Calculated properties

B3LYP-D4/C-PCM with no outer waters predicts that [Ag(NO3)2(H2O)2]⁻(aq) (roughly seesaw, singlet, ligand bound by 2 O; ligand, in any protonation state: nitrate) has an internuclear distance between the most positively charged H and the O bonded to it of 0.970 Å, a zero-point energy (ZPE) of 208.3 kJ/mol and a CN_Ag of 4. B3LYP-D4/C-PCM with no outer waters gives aqueous [ZnI2(H2O)2] (tetrahedral, singlet) an internuclear distance between the most positively charged H and the O bonded to it of 0.973 Å, a zero-point energy (ZPE) of 132.3 kJ/mol and a CN_Zn of 4. B3LYP-D4/C-PCM with no outer waters predicts that [Zn(CH2N5)2(OH)(H2O)]⁻(aq) (distorted tetrahedral, singlet, ligand bound by 2 ring N; ligand, in any protonation state: 5-aminotetrazolate) has an internuclear distance between the most positively charged H and the O bonded to it of 0.971 Å, a zero-point energy (ZPE) of 376.3 kJ/mol and a CN_Zn of 4. B3LYP-D4/C-PCM with no outer waters gives [Co(C5H7O2)(H2O)4]2+ in water (octahedral, singlet, ligand bound by 2 carbonyl O; ligand, in any protonation state: acetylacetonate) an internuclear distance between the most positively charged H and the O bonded to it of 0.975 Å, a zero-point energy (ZPE) of 570.2 kJ/mol and a CN_Co of 6. B3LYP-D4/C-PCM with no outer waters gives [VCl2(OH)2(H2O)2]⁻(aq) (six-coordinate octahedral, total spin 1) an internuclear distance between the most positively charged H and the O bonded to it of 0.971 Å, a zero-point energy (ZPE) of 202.5 kJ/mol and a CN_V of 6.